First-principles data

HSE06 hybrid DFT run on Pr5Si2O8(SeO3)3F (space group No. 2), point defect Zr(Pr), Wyckoff 2i, at 0.35 0.47 0.26 in direct coordinates (remark: 4f levels left out) finished: E(+/-) - E_VBM = 3.41 eV, E_CBM - E(+/-) = 2.17 eV
HSE06 hybrid DFT run on petedunnite (CaZnSi2O6) (space group No. 15), point defect Al(Si) finished: E(0/-) - E_VBM = 1.13 eV, E_CBM - E(0/-) = 5.04 eV
DD-RSH-CAM run on HfZrO4 (space group P-4m2), interstitial Hf (remark: further charges may be stable) finished: E(4+/2+) - E_VBM = 4.31 eV, E_CBM - E(4+/2+) = 2.62 eV, E(2+/+) - E_VBM = 5.24 eV, E_CBM - E(2+/+) = 1.69 eV, E(+/0) - E_VBM = 5.26 eV, E_CBM - E(+/0) = 1.68 eV
PBE0 run on Si2N2O (space group Cmc21), B on Si's site next to a vacancy of N (remark: B_Si–v_N(+2) can rearrange into a lower defect; B_Si–v_N can rearrange into a lower defect) finished: E(2+/0) - E_VBM = 1.38 eV
DD-RSH-CAM run on ZnBeSi2N4 (space group I-4), Al on Be's site finished: E(+/0) - E_VBM = 5.52 eV, E_CBM - E(+/0) = 0.07 eV
HSE06 hybrid DFT run on rutile SnO2 (space group No. 136), (V(O)–Ga(Sn)) defect complex finished: E(2+/+) - E_VBM = 0.10 eV, E_CBM - E(2+/+) = 2.75 eV
r²SCAN with HSE06 band edges run on stannite Cu2CdGeSe4, point defect In(Cd) finished: E(+/0) - E_VBM = 0.84 eV, E_CBM - E(+/0) = 0.01 eV
r²SCAN with HSE06 band edges run on Zn3BeSe4 (space group P-43m), N on Se's site finished: E(0/-) - E_VBM = 0.15 eV, E_CBM - E(0/-) = 2.84 eV
HSE06 hybrid DFT run on MgMoN2 (space group P63/mmc), Mo vacancy (remark: further charges may be stable) finished: E(-/2-) - E_VBM = 0.35 eV, E_CBM - E(-/2-) = 0.89 eV, E(2-/3-) - E_VBM = 0.88 eV, E_CBM - E(2-/3-) = 0.36 eV
r²SCAN with HSE06 band edges run on Zn3O(SO4)2 (space group No. 11), point defect V(O), Wyckoff 2e, x = 0.98, y = 0.25, z = 0.51 (remark: further charges may be stable) finished: E(2+/0) - E_VBM = 1.80 eV, E_CBM - E(2+/0) = 3.81 eV
r²SCAN+rVV10 with HSE06 band edges run on ZnBeTe2 (space group No. 31), point defect H(i) finished: E(+/-) - E_VBM = 0.83 eV, E_CBM - E(+/-) = 1.80 eV
DD-RSH-CAM run on cotunnite HfO2, point defect Al(Hf) finished: E(+/-) - E_VBM = 2.18 eV, E_CBM - E(+/-) = 3.49 eV
HSE06 hybrid DFT run on AuGeAs (space group C2), Sn on As's site finished: E(0/-) - E_VBM = 0.00 eV, E_CBM - E(0/-) = 0.45 eV
r²SCAN with HSE06 band edges run on antiferrodistortive SrTiO3, point defect V(O), on the 4a site, fractional coordinates 0, 0, 0.25 (remark: further charges may be stable; By its imaginary polar vibration the perfect crystal would distort at 0 K, and these numbers are for the undistorted form) finished: E(2+/+) - E_VBM = 3.38 eV, E_CBM - E(2+/+) = 0.00 eV, E(+/0) - E_VBM = 3.38 eV, E_CBM - E(+/0) = 0.00 eV
r²SCAN+rVV10 with HSE06 band edges run on TlDySe2 (space group No. 166), point defect V(Dy) (remark: 4f levels left out) finished: E(0/-) - E_VBM = 0.01 eV, E_CBM - E(0/-) = 1.69 eV, E(-/2-) - E_VBM = 0.03 eV, E_CBM - E(-/2-) = 1.67 eV, E(2-/3-) - E_VBM = 0.08 eV, E_CBM - E(2-/3-) = 1.62 eV
HSE06 hybrid DFT run on Ag2BeSnSe4 (space group No. 82), point defect V(Ag), on the 2a site, fractional coordinates 0, 0, 0 finished: E(0/-) - E_VBM = 0.06 eV, E_CBM - E(0/-) = 1.37 eV
HSE06 hybrid DFT run on Be2SeS (space group No. 122), point defect Se(i) finished: E(2+/+) - E_VBM = 0.64 eV, E_CBM - E(2+/+) = 3.05 eV, E(+/0) - E_VBM = 0.68 eV, E_CBM - E(+/0) = 3.01 eV
r²SCAN with HSE06 band edges run on Ag3PS4 (space group Pmn21), Ni on Ag's site, site 4b at 0.22 0.3 0.45 finished: E(+/0) - E_VBM = 0.67 eV, E_CBM - E(+/0) = 1.57 eV, E(0/-) - E_VBM = 1.83 eV, E_CBM - E(0/-) = 0.41 eV
r²SCAN+rVV10 with HSE06 band edges run on CaBr2·6H2O (space group No. 150), point defect V(H), on the 6g position, fractional coordinates 0.1, 0.42, 0.1 finished: E(+/0) - E_VBM = 0.97 eV, E_CBM - E(+/0) = 4.40 eV, E(0/-) - E_VBM = 1.08 eV, E_CBM - E(0/-) = 4.29 eV
HSE06 hybrid DFT run on stannite Ag2CdGeSe4 (space group I-42m), Cd on Ag's site (remark: further charges may be stable) finished: E(+/0) - E_VBM = 0.86 eV, E_CBM - E(+/0) = 0.01 eV
HSE06 hybrid DFT run on wurtzite AlN (space group P63mc), Hf on Al's site next to a vacancy of Al finished: E(2+/+) - E_VBM = 0.10 eV, E_CBM - E(2+/+) = 5.50 eV, E(+/0) - E_VBM = 1.07 eV, E_CBM - E(+/0) = 4.53 eV, E(0/-) - E_VBM = 2.01 eV, E_CBM - E(0/-) = 3.58 eV
r²SCAN+rVV10 with HSE06 band edges run on ZrSnS3 (space group No. 62), point defect V(S), Wyckoff position 4c at (0.27, 0.25, 0.22) (remark: further charges may be stable) finished: E(2+/+) - E_VBM = 0.84 eV, E_CBM - E(2+/+) = 0.69 eV, E(+/0) - E_VBM = 1.01 eV, E_CBM - E(+/0) = 0.51 eV
r2SCAN meta-GGA run on cubic diamond (C), point defect Be(C) finished: E(+/0) - E_VBM = -0.14 eV, E(0/-) - E_VBM = 0.73 eV, E(-/2-) - E_VBM = 1.82 eV
HSE06 hybrid DFT run on K4ZnAs2 (space group R-3m), K on Zn's site finished: E(2+/+) - E_VBM = 0.52 eV, E_CBM - E(2+/+) = 0.91 eV, E(+/0) - E_VBM = 1.27 eV, E_CBM - E(+/0) = 0.16 eV
r²SCAN with HSE06 band edges run on InAlN2 (space group No. 33), point defect N(i) finished: E(+/0) - E_VBM = 2.12 eV, E_CBM - E(+/0) = 0.66 eV
HSE06 hybrid DFT run on kiddcreekite Cu6SnWS8, point defect Sn(Cu) (remark: further charges may be stable) finished: E(+/0) - E_VBM = 1.56 eV, E_CBM - E(+/0) = 0.05 eV
HSE06 hybrid DFT run on BaSn2O2(OH)2 (space group P21/m), C on O's site, site 2e at 0.79 0.25 0.71 finished: E(2+/0) - E_VBM = 0.76 eV, E_CBM - E(2+/0) = 1.89 eV, E(0/2-) - E_VBM = 2.56 eV, E_CBM - E(0/2-) = 0.09 eV
r²SCAN with HSE06 band edges run on Sc6MoO12 (space group No. 148), point defect N(O), 18f site at (0.03, 0.18, 0.88) (remark: further charges may be stable) finished: E(3+/-) - E_VBM = 1.72 eV, E_CBM - E(3+/-) = 2.08 eV
r²SCAN with HSE06 band edges run on Li4SrP2 (space group No. 166), point defect La(Sr) finished: E(+/0) - E_VBM = 1.62 eV, E_CBM - E(+/0) = 0.03 eV
r²SCAN with HSE06 band edges run on AuInS (space group No. 14), point defect V(S) (remark: further charges may be stable) finished: E(2+/0) - E_VBM = 0.69 eV, E_CBM - E(2+/0) = 0.70 eV
r2SCAN meta-GGA run on hafnon (HfSiO4), point defect P(Si) finished: E(+/-) - E_VBM = 4.87 eV
HSE06 hybrid DFT run on BaB2Se6 (space group Cmce), Sb on Se's site, site 16g at 0.21 0.19 0.59 finished: E(+/0) - E_VBM = 0.95 eV, E_CBM - E(+/0) = 1.76 eV, E(0/-) - E_VBM = 1.35 eV, E_CBM - E(0/-) = 1.36 eV